DFT results

[DFT-r2SCAN] EuCrO5H (space group P2_1/c): nearest neighbours (O–H) = 0.97 Å, nearest neighbours (Cr–O) = 1.62 Å, nearest neighbours (Eu–O) = 2.30 Å
[r2SCAN+rVV10] Tc2KO2F9 (space group P2/c): nearest neighbours (Tc–O) = 1.63 Å, nearest neighbours (Tc–F) = 1.86 Å, nearest neighbours (K–F) = 2.74 Å
[DFT-r2SCAN] CaRhO3 (space group P6322): nearest neighbours (Rh–O) = 2.00 Å, nearest neighbours (Ca–O) = 2.37 Å
[DFT-r2SCAN] SnAuTb (space group P6_3mc): nearest neighbours (Au–Sn) = 2.81 Å, nearest neighbours (Tb–Au) = 2.98 Å
[DFT-r2SCAN] IrRhEu (space group Imma): nearest neighbours (Ir–Ir) = 2.66 Å, nearest neighbours (Rh–Ir) = 2.69 Å, nearest neighbours (Eu–Rh) = 3.13 Å
[r2SCAN+rVV10] NpTl3Cl6 (space group P2_1/c): nearest neighbours (Np–Cl) = 2.74 Å, nearest neighbours (Tl–Cl) = 3.08 Å
[r2SCAN+rVV10] C10H14N4O4S (space group Fdd2): nearest neighbours (H–N) = 1.02 Å, nearest neighbours (C–H) = 1.08 Å, nearest neighbours (C–N) = 1.33 Å, nearest neighbours (O–S) = 1.49 Å
[DFT-r2SCAN] SrPdGa (space group P21/c): nearest neighbours (Pd–Ga) = 2.48 Å, nearest neighbours (Sr–Pd) = 3.10 Å